Calculations on Ag<sub>2</sub>Cd<sub>2</sub>InV<sub>3</sub>O<sub>12</sub> (Cc) with r²SCAN yield a B<sub>0</sub> of 97 GPa.
Calculations on Rb<sub>4</sub>AsCl<sub>3</sub> (P2<sub>1</sub>) with r²SCAN+rVV10 yield a mass density of 3.13 g/cm^3, an energy above the lowest-energy combination of other phases of 29 meV atom⁻¹ and a cohesive energy E<sub>c</sub> of 3.12 eV per atom.
With r²SCAN, we obtain for K<sub>4</sub>CaF<sub>6</sub> (R-3c) a mean atomic volume of 18 Å³ per atom.
Calculations on the (0001) surface of SnSbSe2S2 (P-3m1) with r²SCAN+rVV10 yield an electron work function of 6.0 eV.